DFT results

Crystal & Space group & System & Theory & Remark & Result \\
\hline
Ta2O5 & C2/m & - & r2SCAN+rVV10//rev-vdW-DF2 & not checked against measurements; has imaginary modes & harmonic enthalpy of formation at 298 K (from solid Ta and O2 gas at 1 bar) -3.086 eV/atom \\
gas-phase ion-pair formation e⁻ + PhEt → Ph⁻ + C2H5⁺ + e⁻ & - & parent molecule: ethylbenzene & PBE0-D3(BJ)//ωB97X-D3(BJ) & not checked against measurements & thermochemical threshold energy at 0 K 11.45 eV \\
elementary step CH2CN* + O* → CHCN* + OH* on Ni(111) & - & - & optB88-vdW//rev-vdW-DF2 & not checked against measurements & reaction energy (each species adsorbed separately) 0.36 eV \\
ZrO2 (polar orthorhombic Pca2₁) doped with Ca on 3.12% of the cation sublattice and charge-balanced by vacancies on 1.56% of O sites & - & (111) film, biaxial strain ε = -2%, one Zr31CaO63 quasirandom cell, lowest-lying unconstrained +P to −P path found, 32 f.u. & HSE06 on r2SCAN+rVV10 geometries & not checked against measurements & switching barrier 21.5 meV per formula unit \\
gas-phase dissociative ionization e⁻ + ZrCl2(NEt2) → ZrCl2 + NEt2⁺ (rearranged) + 2 e⁻ & - & - & ωB97M-V//ωB97X-D3(BJ) & not checked against measurements & thermochemical threshold energy at 0 K 9.17 eV \\
Ru(CO)3 adsorbed on the Ru (0001) facet & - & - & rev-vdW-DF2 & this method missed its lab check & formation energy (against Ru(s), CH4(g), H2O(g) and H2(g)) 3.63 eV \\
gas-phase protolysis Ir(MeCp)(chd) + CH3OH → Ir(CH3O)(chd) + MeCpH & - & MeCpH: 1-methylcyclopentadiene, chd: 1,3-cyclohexadiene & transition-state theory with Eckart tunneling on ωB97M-V//ωB97X-D3(BJ) & this method missed its lab check on rates & log10 of the rate constant in cm³ molecule⁻¹ s⁻¹ (100 °C, high-pressure limit) -35.4; log10 of the rate constant in cm³ molecule⁻¹ s⁻¹ (200 °C, high-pressure limit) -31.0; log10 of the rate constant in cm³ molecule⁻¹ s⁻¹ (300 °C, high-pressure limit) -28.1; log10 of the rate constant in cm³ molecule⁻¹ s⁻¹ (400 °C, high-pressure limit) -26.0 \\
gas-phase transition state leading from CH3CH2SH + Si(NH2)4 to NH3 + Si(NH2)3(SCH2CH3) & - & singlet path; second reactant: a molecular model of an amino group; surface modeled: silicon nitride & ωB97X-D3(BJ) & - & Si-S distance (forming bond) 2.95 Å; Si-S Mayer bond order (forming bond) 0.36 \\
amorphous In-Ga-Zn oxide (In:Ga:Zn = 2:1:2) & - & In atom (bonded to 6 O; 3.37 Å from the defect) at an O vacancy holding one H (charge +1; as H on metal; the missing O was bonded to 1 In and 2 Ga; nearest metals Ga at 2.1 Å, Ga at 2.4 Å, In at 2.7 Å, Zn at 3.2 Å and Zn at 3.2 Å) & HSE06 on r2SCAN geometries & such values missed their lab check, which had only other elements; a learned potential made the glass & quadrupole coupling C_Q of ¹¹⁵In -235 MHz \\
an isolated pair of neutral K and Zr atoms & - & lowest electronic state found, relative to the separate atoms & scalar-relativistic LDA & not checked against measurements & interaction energy (0.25 Å apart) 8188.2 eV; interaction energy (0.3 Å apart) 5386.7 eV; interaction energy (0.35 Å apart) 3755.8 eV; interaction energy (0.4 Å apart) 2623.3 eV; interaction energy (0.45 Å apart) 1863.0 eV; interaction energy (0.5 Å apart) 1366.4 eV \\
Rh & Fm-3m & - & r2SCAN + spin-orbit coupling & not checked against measurements & product ρλ of resistivity and mean free path (constant mean free path) 3.31 ×10⁻¹⁶ Ω m² \\
surface reaction RhCl(PF3)2(ads) + AlCl2(ads) → Rh(PF3)2(ads) + AlCl3(ads) on Al/Rh-terminated RhAl(110) & - & - & rev-vdW-DF2 & this method missed its lab check; a lower minimum lies just before the saddle; the top lies below the separated reactants or products & activation barrier from the separately adsorbed reactants -0.09 eV \\
monoclinic (P21/c) HfO2 with Y on 9.38% of the cation sites and P on 9.38% of the cation sites & - & stress-free, one quasi-random Hf26Y3P3O64 cell & r2SCAN+rVV10 & not checked against measurements & mean optical permittivity 4.30 \\
H-covered Ge0.875Sn0.125(001) 2×1 surface, epitaxially strained by −1.9% to match Ge & - & reaction H* + H* → H2(g) (recombinative desorption) at the two atoms of one dimer (Ge-H and Ge-H), slab model with a 2.56 nm² lateral cell & rev-vdW-DF2//r2SCAN+rVV10 & not checked against measurements; one random arrangement of the alloy & reaction energy (to the separated products) 0.83 eV; reaction energy (to the adsorbed products, before desorption) 0.77 eV; desorption energy of the gaseous product 0.06 eV \\
polar orthorhombic (Pca2_1) Hf0.5Zr0.5O2, Gd on 6.25% of cation sites, Ga on 6.25% of cation sites, compensating O vacancies on 3.12% of O sites & - & unstressed, one Hf14Zr14Gd2Ga2O62 SQS, uniform polarization inversion, SA-type oxygen displacement across the cation planes, Pbcm structure on the path & PBEsol & the same calculation in r2SCAN+rVV10 missed its lab check; includes an atom's hop to another site; real films switch at far lower fields & intrinsic coercive field from the path's steepest slope (forward) 20.7 MV/cm; intrinsic coercive field from the path's steepest slope (backward) 15.5 MV/cm \\
(111) surface of platinum carrying 3.7 F per nm² on the terrace & - & etch step *PtF4 + *F → PtF5(g) (the Pt is an adatom, and takes F from the terrace), periodic surface cell, 1.07 nm² in area & rev-vdW-DF2//r2SCAN+rVV10 & not checked against measurements; its electronic state is in doubt; other bonds change too; the open-shell product is less sure & overall barrier (largest rise from any state to a later one, desorption included) 3.48 eV \\
gas-phase dissociation Ir(acac)(C4H6) → Ir(acac) + 1,3-C4H6 & - & acac: acetylacetonato, ligand: butadiene & ωB97M-V//ωB97X-D3(BJ) & not checked against measurements & bond dissociation energy at 0 K 4.10 eV \\
electron-impact ion-pair formation from gas-phase YFCl2 giving YFCl⁺ and Cl⁻ & - & - & PBE0-D3(BJ)//ωB97X-D3(BJ) & not checked against measurements & thermochemical threshold energy at 0 K 8.23 eV \\
the gas-phase reaction Zr(OiPr)4 + HF → ZrF(OiPr)3 + iPrOH & - & - & ωB97M(2)//PBE0-D3(BJ) & not checked against measurements & reaction enthalpy at 298 K -44.8 kJ/mol \\
monoclinic P21/c ZrO2 with 3.12% cation-site Be doping and 1.56% of O sites vacant for charge compensation & - & film constrained in plane to the (111) net of the polar phase, biaxially strained by +2%, own lowest-energy orientation, alloy modeled by one Zr31BeO63 SQS & r2SCAN+rVV10 & - & mean Born effective charge of Be 2.00 e; mean Born effective charge of Zr 5.28 e; mean Born effective charge of O -2.63 e \\
Y- and Nb-codoped o-ZrO2 (Pca2₁), Y at 6.25% and Nb at 6.25% of the cation sublattice & - & unstressed, one Zr28Y2Nb2O64 special quasi-random structure, single-domain, long axis labelled 1, positive 3 along the polarization relative to the fluorite parent phase & r²SCAN & not checked against measurements & elastic constant C11 331 GPa; elastic constant C22 376 GPa; elastic constant C33 369 GPa; elastic constant C23 122 GPa; elastic constant C13 96 GPa; elastic constant C12 125 GPa \\
wurtzite AlN with La on 16.7% of the cation sites & - & (0001) film at +3% biaxial strain, one quasi-random Al40La8N48 cell & LDA & the same calculation in r2SCAN+rVV10 missed its lab check & electromechanical coupling kt² 10.6 % \\
silanol-terminated SiO2 (α-cristobalite, (101) face) with 4.9 single ≡Si–OH sites per nm² & - & O atom (in C6H20GeHfN3O3; bonded to Ge and Hf; accepting an H bond from O) of the adsorbed product of the step Ge-O-H* + Hf(NMe2)4 → Ge-O-Hf(NMe2)3* + HNMe2 (earlier: GeCl4 binds at O-H and loses Cl as HCl, then H2O replaces the grafted group's Cl with OH, releasing HCl (three times)), coverage 0.61 × 10¹⁴ cm⁻² & r2SCAN ΔSCF on r2SCAN+rVV10 geometries & not checked against measurements; the product may have lower forms & core-level O 1s binding-energy shift (relative to O bonded to 2 H in gaseous H2O) -3.60 eV; initial-state part of the O 1s shift (relative to O bonded to 2 H in gaseous H2O) -0.08 eV; final-state (screening) part of the O 1s shift (relative to O bonded to 2 H in gaseous H2O) -3.52 eV \\
bare (0001)-oriented α-Al2O3 substrate & - & ordered monolayer of the phosphonic acid C12H11O3P (R-PO(OH)2 → RPO3H* + H*, R = biphenyl-4-yl, H* on a surface anion) & r2SCAN+rVV10 on rev-vdW-DF2 geometries & this kind of calculation missed its lab check; at one density or more, protons moved, so the layer isn't quite the equation's product; at one density or more, includes a rearrangement of the surface & packing density with the lowest energy per molecule (out of 2.56, 3.41 and 5.11) 2.56 molecules/nm² \\
O vacancy near the (11-20)-oriented 4H-SiC/SiO2 interface & - & at a depth of 2.0 Å in amorphous SiO2 from interface 1, 2-fold coordinated by Si & HSE06 & one site in one model & net spin moment (charge state +1) 1 μB; shortest distance across the vacancy, Si-Si (charge state +1) 2.57 Å; largest Hirshfeld spin of one atom, on Si (charge state +1) 0.28 μB \\
a 3-layer stack of WSe2 in AbA BcB CbC stacking & - & sites lettered from the bottom, anions in capitals & r2SCAN+rVV10 & not checked against measurements & share of the conduction band minimum on layer 2 from the bottom 46 %; share of the conduction band minimum on layer 3 from the bottom 26 % \\
NiAl(110) slab, initially bare, with N surface coverage of 8.7 atoms per square nanometre & - & removal of one surface atom as Ni(g), periodic surface cell, 0.92 nm² in area & rev-vdW-DF2//r2SCAN+rVV10 & not checked against measurements; a rebuilt layer, which a real surface needn't reach; an upper bound; r2SCAN+rVV10's magnetism here may be an artefact; this coverage is unstable against its neighbours, or a lower structure was missed & removal energy (at the easiest site found, with any ligands taken from the surface) 4.84 eV \\
MoHCp2 adsorbed on Mo(111) & - & - & optB88-vdW//rev-vdW-DF2 & the same calculation in rev-vdW-DF2 missed its lab check; some starts fell apart, so it may be short-lived & formation energy (against Mo(s), CH4(g) and H2(g)) 7.21 eV \\
gaseous PCl4 & - & name: phosphorus tetrachloride & binary-encounter-Bethe (BEB) theory on Hartree-Fock orbitals with an ωB97M-V threshold & not checked against measurements & total electron-impact ionization cross section at 70 eV 14.8 Å²; total electron-impact ionization cross section at 100 eV 14.2 Å²; total electron-impact ionization cross section at 200 eV 11.0 Å²; total electron-impact ionization cross section at 500 eV 6.32 Å²; total electron-impact ionization cross section at 1000 eV 3.79 Å² \\
InGaZnO4 & P2/m & Se on O's site, with its cations ordered, on the O site with 1 Ga + 3 In neighbours at a mean 2.15 Å, net spin 0 μB at charge +4 and 1 μB at charge +3 & HSE06 + one-dimensional multiphonon theory & it has rearranged away from the named sites; one charge is never the lowest (negative U); an unsure charge correction; from an extrapolated curve; other routes probably dominate; such values missed their lab check badly, and real capture can be far faster & direct multiphonon capture cross-section at 300 K (electron capture at charge +4) 1.4e-15 cm²; direct multiphonon capture cross-section at 150 K (electron capture at charge +4) 3e-15 cm²; direct multiphonon capture cross-section at 450 K (electron capture at charge +4) 8.3e-16 cm²; direct multiphonon capture coefficient at 300 K (electron capture at charge +4) 3.2e-08 cm³/s; activation energy of the capture cross-section near 300 K (electron capture at charge +4) -0.03 eV \\
InAu2Sc & Fm-3m & r2SCAN lattice parameters and atomic positions & r²SCAN & - & mean Fermi velocity 8.56 ×10⁵ m/s \\
Al2LaGe2 & P-3m1 & r2SCAN lattice parameters and atomic positions & r²SCAN & - & product ρλ of resistivity and mean free path (constant mean free path, along a) 13.4 ×10⁻¹⁶ Ω m²; product ρλ of resistivity and mean free path (constant mean free path, along c) 72.9 ×10⁻¹⁶ Ω m²; product ρλ of resistivity and mean free path (constant mean free path, from the conductivity's mean over directions) 18.4 ×10⁻¹⁶ Ω m² \\